Computed values

crystal; case; method; remark; result
HfO₂(100) (polar orthorhombic hafnia structure) with a Cr(110) overlayer; -; r2SCAN+rVV10; -; metal–substrate distance 1.54 angstrom
trigonal MgAl₂C₂(0001) covered by bcc Mo(111); -; r2SCAN+rVV10; -; "shortest nearest-neighbor distance across the interface 2.14 angstrom; interface dipole potential 0.96 eV"
crystalline VC/a-ZrO₂ gate stack; -; DFT-r2SCAN; "a learned potential made the glass; this method failed its lab check"; effective workfunction Φ_eff 4.225 eV
HfSi on Si(001), with segregated Sn; -; DFT-r2SCAN; -; interface energy E_int 1.82 J/m2
orthorhombic As₂SO₆(001) covered by α2-Ti₃Al(101̄0); -; r2SCAN+rVV10 with HSE06 band edges; this method failed a lab check: a barrier's change between two metals on one substrate; "n-type Schottky barrier 3.38 eV; p-type Schottky barrier 2.34 eV"
H interstitial at the NiSi₀.₅Ge₀.₅(101̄)/Si₀.₅Ge₀.₅(111) interface; 1.88·10¹⁴ at./cm²; DFT-r2SCAN; "an idealized interface; this method failed its lab check"; "energy of an interstitial in Si₀.₅Ge₀.₅ away from the interface, relative to the main interface site 1.54 eV; energy at an interstitial site in the interface with respect to the main interfacial site 0.00 eV; energy on the Ge site in the first atomic layer of NiSi₀.₅Ge₀.₅ relative to the main interface site -0.09 eV; energy of an interstitial in NiSi₀.₅Ge₀.₅ away from the interface, relative to the main interface site 0.71 eV"
B in an hcp Co matrix (T = 500 K); -; DFT-r2SCAN; -; "free energy of grain boundary segregation -0.927 eV; minimum segregation energy -1.279 eV; misfit volume ΔV 10.490 Å³"
largely disordered BaY on amorphous Al2O3 with 2 O/nm² between them; -; DFT-r2SCAN; a learned potential made the glass; "work function of the metal surface exposed by separating the interface 2.629 eV; work of adhesion W_ad for rigid separation 3.114 J/m2"
monoclinic AlNbO₄(001) covered by hexagonal Sm(0001); -; r2SCAN+rVV10 with HSE06 band edges; "this method failed a lab check: a barrier's change between two metals on one substrate; 4f levels left out"; "n-type Schottky barrier 0.31 eV; p-type Schottky barrier 4.81 eV"
Na interstitial at the interface between Si₀.₇₅Ge₀.₂₅ and the Si(001) substrate; 1.69·10¹⁴ at./cm²; DFT-HSE06; the alloy is an ordered stand-in; "segregation energy relative to bulk silicon -0.16 eV; segregation energy E_seg from the Si₀.₇₅Ge₀.₂₅ interior 0.02 eV; partition energy in Si₀.₇₅Ge₀.₂₅ relative to Si -0.17 eV"
tetragonal AlInP₂(100) [zincblende (110)] covered by hcp Lu(101̄0); -; r2SCAN+rVV10 with HSE06 band edges; this method failed a lab check: a barrier's change between two metals on one substrate; "n-type Schottky barrier 0.91 eV; p-type Schottky barrier 1.28 eV"
P21/m Nb2Se3(10-1) on P-4m2 InGaAs2(100) [zincblende (110)]; -; r2SCAN+rVV10; this method failed a lab check: work of separation; ideal work of separation 0.37 J/m2